DFT results

| Crystal | System | Functional | Remark | Decades of uptake selectivity, TiN(100) over SiO₂, at 250 °C | Decades of uptake selectivity, TiN(100) over SiO₂, at 400 °C | Decades of uptake selectivity, TiN(100) over SiO₂, at 550 °C |
|---|---|---|---|---|---|---|
| clean TiN(100) vs. a-SiO₂ with 4.1 OH/nm² | initial uptake of MoCl5 after the inhibitor acetylacetone (enol) (100 Pa; a layer with a one-molecule gap in each cell wherever it stays), p_precursor = 10 Pa | transition-state theory on rev-vdW-DF2//r²SCAN+rVV10 (no better than guessing on published processes) | this method missed its lab check on sticking probabilities; first steps on ideal surfaces, not a film's selectivity; one patch of a glass that a learned potential made; the slab has a lower form; this approach missed its lab check on selectivity; uptake on SiO2 may be too low; uptake on TiN(100) may be too high | 2.0 | 2.5 | 2.8 |